[r2SCAN molecular dynamics] fluorinated monoclinic HfO₂(-111) at a coverage of 18.3 F nm⁻², one impact of a neutral 75 eV Ar atom, perpendicular incidence, target point 0.1 Å from the highest Hf, line 0.54 Å from F lying 1.8 Å above the top and 0.10 Å from Hf lying at the top, substrate at 0 K, depth zero at the host's highest atom and negative above it (remark: one trajectory, not a mean): kinetic energy of the slab (at 0.7 fs) = 0.00 eV, kinetic energy of the slab (at 4.1 fs) = 0.00 eV, kinetic energy of the slab (at 7.5 fs) = 0.03 eV, kinetic energy of the slab (at 11.1 fs) = 1.52 eV, kinetic energy of the slab (at 13.5 fs) = 7.60 eV, kinetic energy of the slab (at 15.3 fs) = 16.11 eV
[r2SCAN molecular dynamics] bare W(100), one impact of a neutral 25 eV He atom, incident along the normal, on a line that passes 1.16 Å from W at the top and 1.63 Å from W at the top, slab at 0 K, depths below the host's highest atom, negative above it (remark: one trajectory, not a mean): kinetic energy of the slab (at 12.8 fs) = 0.35 eV, kinetic energy of the slab (at 15.3 fs) = 0.58 eV, kinetic energy of the slab (at 36 fs) = 2.17 eV, kinetic energy of the slab (at 60.4 fs) = 3.81 eV, kinetic energy of the slab (at 124.9 fs) = 6.21 eV, kinetic energy of the slab (at 247.8 fs) = 6.13 eV
[r2SCAN molecular dynamics] Si(100)-(2×1), with one H on each dimer atom, one impact of a neutral 50 eV Ar atom, incident at 55° from the normal, on a line that passes 1.74 Å from H 1.4 Å above the top and 0.54 Å from H 1.4 Å above the top, slab at 0 K, depths below the host's highest atom, negative above it (remark: one trajectory, not a mean): kinetic energy of the slab (at 175.2 fs) = 11.07 eV, kinetic energy of the slab (at 215.3 fs) = 11.53 eV, kinetic energy of the slab (at 296.2 fs) = 11.27 eV
[r2SCAN molecular dynamics] a-SiO₂ with 1.4 free OH/nm², one impact of a neutral 35 eV Ar atom, projectile launched perpendicular to the surface, aimed to miss oxygen 0.6 Å deep by 0.34 Å and silicon 1.2 Å deep by 1.46 Å, 0 K substrate, depths taken from the highest host atom, negative above it (remark: the total energy wasn't well conserved; one trajectory, not a mean; a learned potential made the glass): kinetic energy of the slab (at 38.3 fs) = 15.05 eV, kinetic energy of the slab (at 51.6 fs) = 10.07 eV, kinetic energy of the slab (at 92.1 fs) = 11.42 eV, kinetic energy of the slab (at 135.4 fs) = 13.14 eV, kinetic energy of the slab (at 216.9 fs) = 12.71 eV, kinetic energy of the slab (at 325.6 fs) = 10.26 eV
[r2SCAN molecular dynamics] monolayer WS₂, one impact of a neutral 25 eV Ar atom, perpendicular impact 0.1 Å from the topmost W atom, incidence line passing top-layer S atoms at 1.77 Å and 1.80 Å, substrate T = 0 K, depth referenced to the highest host atom, negative values above it (remark: one trajectory, not a mean): kinetic energy of the slab (at 1.2 fs) = 0.00 eV, kinetic energy of the slab (at 7.1 fs) = 0.00 eV, kinetic energy of the slab (at 13.1 fs) = 0.01 eV, kinetic energy of the slab (at 19.4 fs) = 0.22 eV, kinetic energy of the slab (at 27.1 fs) = 2.21 eV, kinetic energy of the slab (at 38.6 fs) = 6.45 eV